Calculated properties

the reaction Si3H8* → SiH3SiH2* + SiH3* on Si-terminated Mo3Si(110) precovered with 3.0 CO per nm², 1.35 nm² cell
functional: rev-vdW-DF2
Si-Si distance in the transition state (breaking bond): 3.26 Å
magnitude of the transition state's imaginary frequency (rigid slab): 106 cm-1
net Bader charge on the adsorbate in the transition state: -0.35 e
zero-point correction to the forward barrier: 0.01 eV

interstitial O in non-crystalline Ga-Zn oxide of metal ratio Ga:Zn = 5:1, mean over sites
functional: HSE06 (relaxed in HSE06) + transition-state theory with r²SCAN prefactors
remark: a learned potential made the glass; not checked against measurements; it may sooner change its charge at most sites; a lower hop is often missed
log10 of the lowest-barrier hop's rate per second (charge 0, the O-O bond passes to another pair of O, at 100 °C): -5.7
log10 of the lowest-barrier hop's rate per second (charge 0, the O-O bond passes to another pair of O, at 250 °C): -0.3
log10 of the lowest-barrier hop's rate per second (charge 0, the O-O bond passes to another pair of O, at 400 °C): 2.7

SiH2Cl2* dissociation to SiH2Cl* and Cl* on the Co/Si-terminated CoSi(100) surface at a preadsorbed CO coverage of 3.4 nm⁻², 1.17 nm² cell
functional: optB88-vdW//rev-vdW-DF2
remark: the same calculation in rev-vdW-DF2 missed its lab check on clean surfaces' barriers; the barrier may be too high, as the path starts above the reactants' lowest state; the clean surface's value is doubtful
energy of the transition state less that on the clean surface, both relative to the gas: 0.17 eV

cubic magnesium cadmium telluride Mg3CdTe4 in P-43m, Ta interstitial (Ta_i), an ordered alloy, in the growth that favours it most, with chemical potentials relative to the elements of 0 eV for Ta
functional: r²SCAN+rVV10 with HSE06 band edges
remark: a lower state may be missing; the defect may not keep this charge in a larger cell; an unsure finite-size correction; not checked against measurements
formation energy with Fermi level at valence band top (charge +4): 0.80 eV

bare (001) surface of monoclinic HfO2, N atom (in H7NSi3; bonded to 3 Si) of reacted trisilylamine (split into H8NSi3 (on Hf and O) and H (on Hf)), coverage 0.95 per nm²
functional: HSE06 ΔSCF on r²SCAN+rVV10 geometries
remark: not checked against measurements; the surface is metastable, as it has a lower form; other products may be lower
core-level N 1s binding-energy shift (relative to N bonded to 3 Si in gaseous SiH3(NSi2H6)): -0.74 eV

the gas-phase protolysis Ti(N(CH3)2)4 + (CH3)3CNH2 → Ti((CH3)3CNH)(N(CH3)2)3 + HN(CH3)2
functional: ωB97M-V//ωB97X-D3(BJ)
remark: this method missed its lab check on transition metals' reaction enthalpies
reaction enthalpy at 298 K: 2.4 kJ/mol
Gibbs energy of reaction at 100 °C and 1 bar: 5.1 kJ/mol
Gibbs energy of reaction at 200 °C and 1 bar: 5.9 kJ/mol
Gibbs energy of reaction at 300 °C and 1 bar: 6.8 kJ/mol
Gibbs energy of reaction at 400 °C and 1 bar: 7.7 kJ/mol

W(110) (clean), band of the Mo-Cl stretch of Cl bonded to Mo and W (one mode per cell) at the reacting site after the step MoCl4* → MoCl3* + Cl* (earlier: MoCl5 dissociates at its bond to Cl), 1.1 nm² cell
functional: DFT (PBEsol)
remark: not checked against measurements; the product may have lower forms
infrared intensity (per cell, field normal to the surface): 2.0 km/mol

Rh(cyclo[C(CH2)CHCHCHCH])/Rh(211) with a preadsorbed O coverage of 5.6 atoms nm⁻², 1.07 nm² cell
functional: r²SCAN+rVV10//rev-vdW-DF2
remark: the same calculation in rev-vdW-DF2 missed its lab check on clean surfaces; the search may have missed a lower arrangement of the layer; the slab's lower magnetic state isn't used
formation energy (against Rh(s), CH4(g) and H2(g)): 5.58 eV

bare GaAs(110), etch step *GaCl + Cl2(g) → *GaCl-Cl + Cl (on 1 As), where Cl is shared with Ga (Cl2 splitting its Cl-Cl bond; once the site has reacted with 1 Cl2), 1.35 nm² cell
functional: r²SCAN+rVV10
remark: charges from the smooth valence density
total Bader charge of the atoms that came from the gas (with the products adsorbed): -1.07 e

reaction AlCpI* → Al(Cp)* + I* on Al/Cu-terminated η2-CuAl(001) (axes b < c < a)
functional: r²SCAN+rVV10//rev-vdW-DF2
remark: the same calculation in rev-vdW-DF2 missed its lab check; an adsorbate has partly split
activation barrier from the adsorbed reactant: 0.54 eV

t-ZrO2 (112) slab in vacuum (P42/nmc, 8 cation layers), indexed on a 3.6 × 3.6 × 5.2 Å cell, bare
functional: r²SCAN on r²SCAN+rVV10 geometries
remark: not checked against measurements; it may have no barrier to the lower form; only metastable
magnitude of the difference between its faces' vacuum levels: 0.01 eV

the gas-phase oxidative addition Cu(hfac) + N2H4 → Cu(hfac)(NH2)2, hfac: hexafluoroacetylacetonate
functional: ωB97X-D3(BJ)
reaction entropy at 298 K and 1 bar: -170.4 J/(mol K)
zero-point contribution to the reaction enthalpy: 0.0 kJ/mol

the gas-phase protolysis Zn(C2H5)(NH2) + NH3 → Zn(NH2)2 + C2H6
functional: transition-state theory with Eckart tunneling on PBE0-D3(BJ)//ωB97X-D3(BJ)
remark: the same calculation in ωB97M-V missed its lab check on rates
log10 of the rate constant in cm³ molecule⁻¹ s⁻¹ (100 °C, high-pressure limit): -26.5
log10 of the rate constant in cm³ molecule⁻¹ s⁻¹ (200 °C, high-pressure limit): -23.9
log10 of the rate constant in cm³ molecule⁻¹ s⁻¹ (300 °C, high-pressure limit): -22.1
log10 of the rate constant in cm³ molecule⁻¹ s⁻¹ (400 °C, high-pressure limit): -20.8

cubic purple plague (AuAl2) in Fm-3m, Ge diffusing by the vacancy mechanism, on Al's site, paired with a vacancy of Al
functional: optB86b-vdW on r²SCAN geometries
remark: the same calculation in r2SCAN missed its lab check
activation energy of diffusion at a fixed vacancy concentration: 0.66 eV

cubic diamond (carbon), substitutional Cl (Cl_C), net spin 2 μB at charge +1 and 3 μB at charge 0
functional: HISS
remark: the spin is unsure; from an extrapolated curve; such barriers missed their lab check, and real ones can be far lower
classical capture barrier from the configuration-coordinate curves (electron capture at charge +1): 1.33 eV
classical capture barrier from the configuration-coordinate curves (hole capture at charge 0): 2.27 eV

short-circuited RuO2(100)/Pca2_1-ZrO2(001)/RuO2(100) heterostructure with each electrode terminated by its O plane, 8 cation planes thick, rutile RuO2 strained to fit the film, abrupt single-domain model, polarization counted from cubic fluorite, polarized from bottom to top, with one O moved from the film's outermost layer into the electrode at the top interface, one per 80 Å², neutral cell
functional: r²SCAN+rVV10
remark: this method missed its lab check; an electrode reconstructed; an energy is sensitive to spin; the film's middle turned into the tetragonal phase
energy to move that O into the electrode: 4.46 eV